Formula & Symmetry & System & Theory & Remark & Result & experimental value \\
\hline
orthorhombic Rh$_{5}$Re$_{3}$ & Pmm2, no. 25 & - & MACE-MPA-0 (machine-learned potential) & - & bulk modulus 318 GPa & - \\
monoclinic H$_{2}$CdSiO$_{4}$ & Pm, no. 6 & - & DFT-LDA & - & hole mass (harmonic mean over directions) 1.208 m_e & - \\
orthorhombic Cu$_{3}$Ir & Cmmm, no. 65 & - & DFT (PBEsol) & - & density of states within about 0.2 eV of the Fermi level 0.547 states/eV per atom; mean Fermi velocity 5.150 10⁵ m/s & - \\
tetragonal FeCdMg$_{6}$O$_{8}$ & P4/mmm, no. 123 & -0.5% biaxial strain in the (001) plane & DFT (PBE) & doubtful & density of states within about 0.4 eV of the Fermi level 0.186 states/eV per atom; spin polarisation near the Fermi level -91.13 % & - \\
orthorhombic MoW$_{2}$S$_{9}$ & Cmmm, no. 65 & - & PET-MAD-S 1.6 (machine-learned potential) & - & bulk modulus 79 GPa & - \\
tetragonal MgF$_{2}$ & - & - & DFT-LDA & - & theoretical smallest direct gap 6.732 eV & band gap 12.2 eV \\
Lu2CdSe4 & Fd-3m & +1.5% biaxial strain in the (110) plane & revPBE & - & theoretical band gap 0.6 eV & - \\
Ta2As3P & Cm & -1% uniaxial strain along [001] & DFT (PBEsol) & without LO-TO splitting & top optical phonon 351 cm⁻¹ & - \\
monoclinic NbTi$_{4}$N$_{5}$ & C2/m, no. 12 & -1% uniaxial strain along [100] & DFT (PBE) & - & lattice constant a 9.963 Å; lattice constant b 3.037 Å; lattice constant c 7.433 Å; density 6.005 g/cm³; mean distance to the nearest neighbour 2.110 Å; shortest distance from Nb to its first shell of neighbours 2.178 Å & - \\
GaAl4Sb5 & Imm2 & +1.5% biaxial strain in the (100) plane & DFT (PBEsol) & - & lattice constant a 4.321 Å; lattice constant b 22.10 Å; lattice constant c 6.243 Å; density 4.381 g/cm³; mean distance to the nearest neighbour 2.677 Å; shortest distance from Ga to its first shell of neighbours 2.666 Å & - \\
tetragonal ordered Hf$_{0.25}$Zr$_{0.75}$O$_{2}$ & P-4m2, no. 115 & +0.8% uniaxial strain along [110] & DFT (r2SCAN) & - & volume 11 Å³ per atom & - \\
rhombohedral SnMnS$_{3}$ & R3, no. 146 & - & MACE-MPA-0 (machine-learned potential) & without LO-TO splitting & top optical phonon 268 cm⁻¹ & - \\